r2SCAN run on V₅Ta₃ intermetallic (P4/mmm) finished: heat of formation = 0.02 eV atom⁻¹
HSE06 run on B5AlN4P2 (R3) (remark: doubtful: it includes the strain energy of another functional's geometry) finished: heat of formation = -0.63 eV atom⁻¹